Calculated properties

formula  system  method  remark  equilibrium length of the product's newly created La-O bond [Å]
hydroxylated α-Al2O3(0001), with 15.3 bridging OH per nm²  reaction O-H* + LaCp3 → O-La(C5H5)2* + CpH (first ligand exchange), 1.37 nm² cell  r²SCAN+rVV10  -  2.67
OH-terminated amorphous SiO2 (4.1 OH nm⁻²)  reaction O-H* + O-La(C5H5)2* → (O)2La(C5H5)* + CpH (later ligand exchange; following O-H* + LaCp3 → O-La(C5H5)2* + CpH; the grafted La is bonded to one O and two OH of the surface), 1.45 nm² supercell  r²SCAN+rVV10  one patch of a glass that a learned potential made  2.22